First-principles data

MgHfCu$_{4}$ (F$\bar{4}$3m, No. 216), Pt atom occupying a Cu lattice site (Pt$_{\mathrm{Cu}}$), 1-in-16 replacement by DFT (r2SCAN) → substitution energy -1.45 eV